Simulation summary

Formula, Symmetry, Functional, Result
La2NS, R-3m, r2SCAN meta-GGA, modulus of the nitrogen nuclear quadrupole coupling e²Qq/h 0.145 MHz; highest N NQR frequency 0.109 MHz; sulfur electric field gradient (Vzz) 0.69 ×10²¹ V/m²; asymmetry parameter η of the S EFG tensor 0.00; modulus of the sulfur nuclear quadrupole coupling e²Qq/h 1.16 MHz; highest S NQR frequency 0.578 MHz
Al2GeMn3, Cmmm, r2SCAN meta-GGA, modulus of the germanium nuclear quadrupole coupling e²Qq/h 14.1 MHz; highest Ge NQR frequency 2.33 MHz
BiO2, I41/amd, r2SCAN meta-GGA, modulus of the oxygen nuclear quadrupole coupling e²Qq/h 6.57 MHz; highest O NQR frequency 1.96 MHz
CrNbTa2, P4/mmm, r2SCAN meta-GGA, modulus of the niobium nuclear quadrupole coupling e²Qq/h 8.84 MHz; highest Nb NQR frequency 1.47 MHz; chromium electric field gradient (Vzz) -0.85 ×10²¹ V/m²; asymmetry parameter η of the Cr EFG tensor 0.00; modulus of the chromium nuclear quadrupole coupling e²Qq/h 3.08 MHz; highest Cr NQR frequency 1.54 MHz
LiHC2O2, P-1, r2SCAN meta-GGA, modulus of the hydrogen nuclear quadrupole coupling e²Qq/h 0.196 MHz; highest H NQR frequency 0.149 MHz
CuPdSn, I4mm, r2SCAN meta-GGA, modulus of the copper nuclear quadrupole coupling e²Qq/h 4.65 MHz; highest Cu NQR frequency 2.33 MHz; tin electric field gradient (Vzz) -13.4 ×10²¹ V/m²; asymmetry parameter η of the Sn EFG tensor 0.00
BiInPd, Cmcm, r²SCAN+rVV10, modulus of the indium nuclear quadrupole coupling e²Qq/h 110 MHz; highest In NQR frequency 17.1 MHz; bismuth electric field gradient (Vzz) -22.1 ×10²¹ V/m²; asymmetry parameter η of the Bi EFG tensor 0.58; modulus of the bismuth nuclear quadrupole coupling e²Qq/h 225 MHz; highest Bi NQR frequency 36.5 MHz
Pt2ZrIn, Pmmn, r2SCAN meta-GGA, modulus of the indium nuclear quadrupole coupling e²Qq/h 99.4 MHz; highest In NQR frequency 16.5 MHz
Ag2Al7CaSr2, R-3m, r2SCAN meta-GGA, modulus of the calcium nuclear quadrupole coupling e²Qq/h 1.41 MHz; highest Ca NQR frequency 0.302 MHz; silver electric field gradient (Vzz) -4.70 ×10²¹ V/m²; asymmetry parameter η of the Ag EFG tensor 0.00
ordered NiGa0.75Al0.25, R3, r2SCAN meta-GGA, modulus of the aluminum nuclear quadrupole coupling e²Qq/h 7.57 MHz; highest Al NQR frequency 2.27 MHz
MnO12P3Ti2, R-3c, r²SCAN+U, modulus of the titanium nuclear quadrupole coupling e²Qq/h 26.5 MHz; highest Ti NQR frequency 5.69 MHz; phosphorus electric field gradient (Vzz) 0.85 ×10²¹ V/m²; asymmetry parameter η of the P EFG tensor 0.75
CdGaIO6, P-31c, r2SCAN meta-GGA, modulus of the oxygen nuclear quadrupole coupling e²Qq/h 8.45 MHz; highest O NQR frequency 2.37 MHz
As2CeCo2, I4/mmm, r2SCAN meta-GGA, modulus of the arsenic nuclear quadrupole coupling e²Qq/h 107 MHz; highest As NQR frequency 53.3 MHz
BaCuPuS3, Cmcm, r2SCAN meta-GGA, modulus of the copper nuclear quadrupole coupling e²Qq/h 9.07 MHz; highest Cu NQR frequency 4.68 MHz
ordered Ba0.5Sr0.5RuO4, R-3, r2SCAN meta-GGA, modulus of the strontium nuclear quadrupole coupling e²Qq/h 2.18 MHz; highest Sr NQR frequency 0.364 MHz; ruthenium electric field gradient (Vzz) 1.55 ×10²¹ V/m²; asymmetry parameter η of the Ru EFG tensor 0.00; modulus of the ruthenium nuclear quadrupole coupling e²Qq/h 17.3 MHz; highest Ru NQR frequency 5.18 MHz
Cu2Ni2PtZn2, C2/m, r2SCAN meta-GGA, modulus of the copper nuclear quadrupole coupling e²Qq/h 13.0 MHz; highest Cu NQR frequency 6.64 MHz; zinc electric field gradient (Vzz) 2.70 ×10²¹ V/m²; asymmetry parameter η of the Zn EFG tensor 0.46; modulus of the zinc nuclear quadrupole coupling e²Qq/h 7.95 MHz; highest Zn NQR frequency 2.30 MHz
CsMnNaS3, Cmcm, r²SCAN+rVV10, modulus of the sodium nuclear quadrupole coupling e²Qq/h 1.19 MHz; highest Na NQR frequency 0.624 MHz; manganese electric field gradient (Vzz) 1.27 ×10²¹ V/m²; asymmetry parameter η of the Mn EFG tensor 0.41; modulus of the manganese nuclear quadrupole coupling e²Qq/h 10.2 MHz; highest Mn NQR frequency 2.95 MHz
InPtSc, P-62m, r2SCAN meta-GGA, modulus of the indium nuclear quadrupole coupling e²Qq/h 147 MHz; highest In NQR frequency 24.3 MHz
GaNiO6Te, P-31c, r²SCAN+U, modulus of the gallium nuclear quadrupole coupling e²Qq/h 14.8 MHz; highest Ga NQR frequency 8.27 MHz; tellurium electric field gradient (Vzz) -5.26 ×10²¹ V/m²; asymmetry parameter η of the Te EFG tensor 0.75; oxygen electric field gradient (Vzz) -10.3 ×10²¹ V/m²; asymmetry parameter η of the O EFG tensor 0.92
Mo2Ni3Ge, P63/mmc, r2SCAN meta-GGA, modulus of the nickel nuclear quadrupole coupling e²Qq/h 5.52 MHz; highest Ni NQR frequency 2.76 MHz; germanium electric field gradient (Vzz) -3.94 ×10²¹ V/m²; asymmetry parameter η of the Ge EFG tensor 0.00; modulus of the germanium nuclear quadrupole coupling e²Qq/h 18.7 MHz; highest Ge NQR frequency 3.12 MHz
BiU3N4, P4/mmm, r2SCAN meta-GGA, modulus of the nitrogen nuclear quadrupole coupling e²Qq/h 0.434 MHz; highest N NQR frequency 0.374 MHz
C4H10N2O10Zn, C2/c, r²SCAN+rVV10, modulus of the zinc nuclear quadrupole coupling e²Qq/h 8.88 MHz; highest Zn NQR frequency 2.36 MHz
SrSc2MgAu4, R-3m, r2SCAN meta-GGA, modulus of the scandium nuclear quadrupole coupling e²Qq/h 19.4 MHz; highest Sc NQR frequency 4.15 MHz; magnesium electric field gradient (Vzz) 0.23 ×10²¹ V/m²; asymmetry parameter η of the Mg EFG tensor 0.00; modulus of the magnesium nuclear quadrupole coupling e²Qq/h 1.10 MHz; highest Mg NQR frequency 0.329 MHz
MnPaS6Sr2, P21/c, r2SCAN meta-GGA, modulus of the manganese nuclear quadrupole coupling e²Qq/h 19.9 MHz; highest Mn NQR frequency 5.84 MHz